DFT results

crystal & space group & theory & average distance from the Sr site to its 6 nearest neighbors [Å] \\
\hline
Bi₂SrO₄ & C2/m, no. 12 & r2SCAN & 2.516 \\
Sr₄AsSbBr₂ & P2/m, no. 10 & r2SCAN & 3.283 \\